Simulation summary

tetragonal PTO (P4mm), interstitial palladium atom (Pd_i) | r2SCAN meta-GGA | r_min(Pd–O), charge state q = +2: 1.99 angstrom | r_min(Pd–O), charge state q = +1: 2.12 angstrom | r_min(Pd–O), charge state q = 0: 2.08 angstrom
MgZnO2 (Pmc21), Pd on Zn's site, an ordered alloy | HSE06 hybrid DFT | r_min(Pd–O), charge state q = -1: 2.12 angstrom | distance of the Pd atom from the lattice site, charge -1: 0.50 angstrom
MgAl2O4 spinel (Fd-3m), interstitial Pd | DD-RSH-CAM | r_min(Pd–O), charge state q = +3: 1.96 angstrom | r_min(Pd–O), charge state q = +2: 2.04 angstrom | r_min(Pd–O), charge state q = +1: 1.88 angstrom | r_min(Pd–O), charge state q = 0: 1.90 angstrom | r_min(Pd–O), charge state q = -2: 2.22 angstrom